Simulation summary

GdPt5 [P6/mmm]
functional: PET-OMat-S (machine-learned potential)
bulk modulus: 180 GPa

monoclinic ordered Mg0.5Cd0.5Se0.75Te0.25 [Cm, no. 8]
functional: DFT (PBE)
bulk modulus: 42 GPa

FeCoW2O8 [P2]
functional: MACE-MPA-0 (machine-learned potential)
bulk modulus: 135 GPa

Co3Au3PdZn [P4mm]
functional: MACE-MPA-0 (machine-learned potential)
bulk modulus: 153 GPa

tetragonal HfWC2 [P4/mmm, no. 123], in the HfTaC2 lattice
functional: PET-MAD-S 1.6 (machine-learned potential)
bulk modulus: 228 GPa

monoclinic YLuF6 [P2/m, no. 10]
functional: SevenNet-l3i5 (machine-learned potential)
bulk modulus: 90 GPa

tetragonal Fe2PtNi [I4/mmm, no. 139]
functional: EAM (force field)
bulk modulus: 173 GPa

trigonal InGaAlP3 [P3m1, no. 156]
functional: GFN1-xTB (tight binding)
bulk modulus: 71 GPa

BaSrSn [Imm2]
functional: MACE-MPA-0 (machine-learned potential)
bulk modulus: 22 GPa

tetragonal ordered CsI0.5Br0.5 [P4/mmm, no. 123]
functional: SevenNet-0 (machine-learned potential)
bulk modulus: 6 GPa

hexagonal boron monophosphide (BP) [P-6m2, no. 187]
functional: rev-vdW-DF2
bulk modulus: 71 GPa
expt.: BP (diamond-like, F-43m): bulk modulus = 174 GPa

rock-salt NaF [Fm-3m]
functional: DFT (LDA)
bulk modulus: 62 GPa
expt.: bulk modulus = 46.4 GPa (300 K, Birch equation fit, diamond anvil X-ray diffraction)

NiCu2Ru [P4/mmm]
functional: PET-OMat-S (machine-learned potential)
bulk modulus: 166 GPa

tetragonal LuBi2O4Cl [P4/mmm, no. 123]
functional: DFT (PBE)
bulk modulus: 68 GPa

La3Au4 [R-3]
functional: SevenNet-0 (machine-learned potential)
bulk modulus: 67 GPa

monoclinic HfWTi2Si4 [Pm, no. 6]
functional: SevenNet-l3i5 (machine-learned potential)
bulk modulus: 172 GPa

Ni6BAs2 [P-62m]
functional: MACE-MPA-0 (machine-learned potential)
bulk modulus: 180 GPa

orthorhombic MnFeNi2 [Pmm2, no. 25]
functional: MACE-MPA-0 (machine-learned potential)
bulk modulus: 150 GPa

rhombohedral gallium monophosphide (GaP) [R-3m, no. 166]
functional: PBE+D3
bulk modulus: 77 GPa
expt.: GaP (F-43m): bulk modulus = 89.8 GPa (adiabatic, ultrasonic)

hexagonal SrIn2 [P6/mmm, no. 191]
functional: DFT (LDA)
remark: doubtful: it relaxed to a cell whose proportions differ from the given one's by over 8%
bulk modulus: 40 GPa

NbZr3O8 [Pmmm]
functional: DFT (PBEsol)
bulk modulus: 262 GPa

Ca2CoAg [P4/mmm]
functional: MACE-MPA-0 (machine-learned potential)
bulk modulus: 39 GPa

w-boron nitride
functional: optB88-vdW
bulk modulus: 375 GPa
expt.: bulk modulus = 375 GPa (wurtzite)

orthorhombic gallium orthovanadate (GaVO4) [Cmmm, no. 65]
functional: PET-OMAD-S (machine-learned potential)
bulk modulus: 193 GPa

AgNiAsBr [R3m]
functional: PET-OMat-S (machine-learned potential)
bulk modulus: 55 GPa

orthorhombic In2GaAsSb2 [Imm2, no. 44]
functional: PET-OMat-S (machine-learned potential)
bulk modulus: 42 GPa

V [Im-3m]
functional: CHGNet 0.3.0 (machine-learned potential)
bulk modulus: 161 GPa
expt.: bulk modulus = 158 GPa

orthorhombic Ti4AgCu3 [Amm2, no. 38]
functional: EAM (force field)
remark: doubtful: it relaxed to a cell whose proportions differ from the given one's by over 8%
bulk modulus: 96 GPa

monoclinic Zn2PbBi [Pm, no. 6]
functional: DFT (PBEsol)
bulk modulus: 58 GPa

TaNbCo6 [P4/mmm]
functional: PET-OMat-S (machine-learned potential)
bulk modulus: 212 GPa

cubic ordered Ba0.5Ca0.5MnO3 [Fm-3m, no. 225]
functional: PET-OMat-S (machine-learned potential)
remark: not the ground state
bulk modulus: 117 GPa

monoclinic InGa3Al2N6 [Cm, no. 8]
functional: PET-OMat-S (machine-learned potential)
bulk modulus: 166 GPa